crystal & symmetry & case & functional & remark & N(E) within ~0.2 eV of E$_F$ [states/eV per atom] \\
\hline
SeTeZr & P3m1, trigonal & 2D sheet, 3 layers thick & PBE+D3(BJ) & - & 0.252 \\
PdNiGeSi & P21/m & (001) surface, 18.0 Å film & r²SCAN+rVV10 & - & 0.343 \\
ordered W$_{0.5}$Mo$_{0.5}$Si$_2$ & I4$_1$/amd, tetragonal & (001)-oriented surface, 3.9 Å thick film & DFT (PBE) & - & 1.103 \\
AgCuNiSn & - & film with its surfaces parallel to the (110) planes, slab thickness of about 9 Å & DFT (PBEsol) & - & 0.462 \\
N$_2$NbV & P3m1, trigonal & (11-20)-oriented surface, 9.3 Å thick film & DFT (PBE) & - & 0.756 \\
PtSi$_2$Ti & Pmn2$_1$, orthorhombic & (100)-oriented surface, 6.0 Å thick film & RPBE & - & 0.609 \\
AsFe$_2$Ga & P2$_1$, monoclinic & (100)-oriented surface, 9.1 Å thick film & DFT (PBE) & doubtful & 1.427 \\
fcc Cu & - & (111)-oriented surface, 8.2 Å thick film & DFT (PBEsol) & - & 0.330 \\